DFT results

According to DFT-PBEsol, ordered In0.5Ga1.5SSe2 (Cm, No. 8) has a direction-averaged optical dielectric constant of 5.755 and a n_avg (long-wavelength limit, mean over directions) of 2.399.
According to SevenNet-l3i5 (machine-learned potential), CsClF6 (R-3, No. 148) ((0001) biaxial strain, ε = -1.6%) has an energy difference ΔE with respect to the unstrained lattice of 0.518 meV/atom and a mean in-plane normal stress in the tension-positive convention of -0.283 GPa.
In the lab, VO2 (P21/c) shows a band gap of 0.6 eV (298 K). According to DFT-HSE06, paramontroseite VO2 (remark: doubtful) has a calculated energy gap of 1.2 eV.
According to r2SCAN-L, Au2GaSb (R3m, No. 160) has a DOS within ~0.2 eV of E_F of 0.361 states/eV per atom and an average Fermi velocity of 9.749 10⁵ m/s.
At the DD-RSH-CAM level, Cs2SnBrCl3I2 (Fmm2, No. 42) shows a calculated E_g (direct) of 3.463 eV.
At the MACE-MPA-0 (machine-learned potential) level, SrAlGaB2O7 (R3) (+1.5% biaxial strain in the (0001) plane) shows an average volume per atom of 15 Å³/atom.
At the PET-MAD-S 1.6 (machine-learned potential) level, Mo2ZrCN2 (P3m1, No. 156) shows a lowest ω_opt(Γ) (< 0 if imaginary) of 88.51 cm-1.
According to DFT (LDA), Zr2CSi (Pmn21, No. 31) has a DOS within ~0.2 eV of E_F of 0.330 states/eV per atom.
According to DFT-r2SCAN, Mg4SSe2Te (R3m) has a lowest ω_opt(Γ) (< 0 if imaginary) of 36.25 cm-1.
In the lab, unstrained Ni (fcc, Fm-3m) shows a saturation moment per atom of 0.61 μB. According to r2SCAN+SOC, hcp Ni (strained +4.5% in shear between [1-100] and [11-20]) has a net spin moment of 0.7 μB per atom.
At the SevenNet-l3i5 (machine-learned potential) level, AgSbF4 (P4/mmm, No. 123) shows a bulk modulus B_0 of 67 GPa.
According to DFT-PBEsol, Zr6PtIn (Pm-3) has a DOS within ~0.2 eV of E_F of 1.137 states/eV per atom, a G_H of 46.38 GPa, a Young's modulus (Voigt–Reuss–Hill average) of 123.6 GPa, a second-order elastic constant C11 of 218.4 GPa, a second-order elastic constant C12 of 74.70 GPa and a second-order elastic constant C44 of 34.35 GPa.